Nb5B6 (Cmmm), with the a axis shorter than b by DFT-r2SCAN (remark: not checked against measurements) => Sharvin conductance per unit area through the (001) plane 0.567 ×10¹⁵ S/m², Sharvin conductance per unit area through the (100) plane 0.626 ×10¹⁵ S/m², Sharvin conductance per unit area through the (010) plane 0.583 ×10¹⁵ S/m², Sharvin conductance per unit area through the (110) plane 0.627 ×10¹⁵ S/m², Sharvin conductance per unit area through the (101) plane 0.584 ×10¹⁵ S/m², Sharvin conductance per unit area through the (011) plane 0.567 ×10¹⁵ S/m²
TaIr (Pmma) by DFT-PBEsol (remark: not checked against measurements; the lattice has imaginary phonons at 295 K in one or more functionals) => Sharvin conductance per unit area through the (001) plane 0.751 ×10¹⁵ S/m², Sharvin conductance per unit area through the (100) plane 0.671 ×10¹⁵ S/m², Sharvin conductance per unit area through the (010) plane 0.962 ×10¹⁵ S/m², Sharvin conductance per unit area through the (110) plane 0.967 ×10¹⁵ S/m², Sharvin conductance per unit area through the (101) plane 0.756 ×10¹⁵ S/m², Sharvin conductance per unit area through the (011) plane 0.978 ×10¹⁵ S/m²
LiIr3 (Imm2) by DFT-r2SCAN (remark: not checked against measurements) => Sharvin conductance per unit area through the (001) plane 0.833 ×10¹⁵ S/m², Sharvin conductance per unit area through the (100) plane 1.17 ×10¹⁵ S/m², Sharvin conductance per unit area through the (010) plane 0.709 ×10¹⁵ S/m², Sharvin conductance per unit area through the (110) plane 1.16 ×10¹⁵ S/m², Sharvin conductance per unit area through the (101) plane 1.10 ×10¹⁵ S/m², Sharvin conductance per unit area through the (011) plane 0.839 ×10¹⁵ S/m²
Ta3B4 (Immm) by LAK (remark: not checked against measurements) => Sharvin conductance per unit area through the (111) plane 0.714 ×10¹⁵ S/m², average Sharvin conductance per unit area over all plane orientations 0.698 ×10¹⁵ S/m²